{"formula": "Sr3Ag2Bi4", "sg": "C2/m", "xc": "r2SCAN+rVV10", "ΔH_f [eV/atom]": -0.65}
{"formula": "double perovskite La2CoRuO6", "xc": "r2SCAN+U", "C44 [GPa]": 66.1, "C55 [GPa]": 50.1, "C66 [GPa]": 59.3, "C15 [GPa]": 7.8, "C25 [GPa]": -9.1, "C35 [GPa]": 6.7}
{"formula": "CdMnH2F8", "sg": "C2/m", "xc": "r2SCAN+U+rVV10", "volume per atom [Å3/atom]": 11.7}
{"formula": "MgGa2TeO6", "sg": "C2/c", "xc": "r2SCAN", "B/G": 2.11, "longitudinal wave speed c_L [km s⁻¹]": 5.73, "transverse sound velocity [km s⁻¹]": 3.09, "Debye-averaged speed of sound [km s⁻¹]": 3.45, "characteristic Debye temperature Θ [K]": 449, "amorphous limit of the lattice thermal conductivity [W m⁻¹ K⁻¹]": 1.3}
{"formula": "YCo4In", "sg": "F-43m", "xc": "r2SCAN", "real part ε_1 of the complex permittivity for 633 nm light": 2.8, "imaginary part of the relative permittivity at 633 nm": 22}
{"formula": "Ni2PdGe2", "sg": "Immm", "xc": "r2SCAN", "ε_2^inter(3 eV)": 11, "ε_2^inter(5 eV)": 13}
{"formula": "Mo2RhIr5", "sg": "Amm2", "xc": "r2SCAN", "real part ε_1 of the complex permittivity for 633 nm light": 12, "imaginary part of the relative permittivity at 633 nm": 43}
{"formula": "C5H7Cl3O", "sg": "P21/c", "xc": "r2SCAN+rVV10 shifted to the HSE06 gap", "long-wavelength limit of the optical refractive index n_∞": 1.64, "ion-clamped dielectric constant": 2.70, "real refractive index (589 nm)": 1.66, "long-wavelength refractive-index anisotropy": 0.026, "Δn at 589 nm": 0.028, "V-number": 54}